First-principles data

With transition-state theory on optB88-vdW//r2SCAN+rVV10, we obtain for the reaction RuO4 → RuO3* + O* (opening one of the surface's Si-O bonds) on dried a-SiO2 substrate with strained Si exposed at the surface and free OH at 1.4 groups/nm² (1.45 nm² slab cell, gas phase at 10 Pa) (remark: r2SCAN+rVV10 missed its lab check on sticking probabilities; a higher saddle may lie on the way; an unconfirmed saddle; one patch of a glass that a learned potential made; the slab has a lower form; with estimated vibrations) a log10[k(250 °C)/s⁻¹] for the adsorbed precursor state reacting of 6.1.
With transition-state theory on ωB97M-V//r2SCAN+rVV10, we obtain for the reaction NH2* + EtOH → OEt* + NH3 (EtOH = ethanol) on amorphous Si3N4 with surface densities of 4.3 NH2 and 4.3 NH per nm² (1.16 nm² slab cell, gas phase at 10 Pa) (remark: r2SCAN+rVV10 missed its lab check on sticking probabilities; its edge-sharing tetrahedra may be unusually reactive; one patch of a glass that a learned potential made; the slab has a lower form; with estimated vibrations) a log10[k(250 °C)/s⁻¹] for the adsorbed precursor state reacting of -4.5.
With transition-state theory on optB88-vdW//r2SCAN+rVV10, we obtain for the reaction [C5H7O2]* + MoO2Cl2 → Cl* + [C5H7O2]MoO2Cl* at a full inhibitor layer of acetylacetone (enol) (bound by Hacac + OH* → C5H7O2* + H2O; 3.6 per nm²), less one molecule per cell, on OH-terminated amorphous Al2O3 (7.2 OH nm⁻²) (1.11 nm² slab cell, gas phase at 10 Pa) (remark: not checked against measurements; a surface atom is drawn up, over an unknown barrier; from a constrained structure, not a true saddle; one patch of a glass that a learned potential made; the slab has a lower form; the top may be a constrained point on the way into the layer; with estimated vibrations) a log10[k(400 °C)/s⁻¹] for the adsorbed precursor state reacting of 7.6.
With transition-state theory on HSE06-D3(BJ)//r2SCAN+rVV10, we obtain for the reaction O-[C3H9Si]* + MoO2Cl2 → O-MoOCl2(O[C3H9Si])* at a full inhibitor layer of (dimethylamino)trimethylsilane (bound by SiMe3(NMe2) + H* → SiC3H9* + C2H7N; 2.5 per nm²), less one molecule per cell, on OH-terminated amorphous HfO2 (6.7 OH nm⁻²) (1.19 nm² slab cell, gas phase at 10 Pa) (remark: not checked against measurements; one patch of a glass that a learned potential made; with estimated vibrations) a log10[k(400 °C)/s⁻¹] for the adsorbed precursor state reacting of -4.0.